Simulation summary

CaV2GeO6 [Cc] | r2SCAN | maximum atom-resolved spin moment 2.020 μ_B
monoclinic AgFeS₂O₈ [C2/m, no. 12] | PBE | maximum atom-resolved spin moment 3.982 μ_B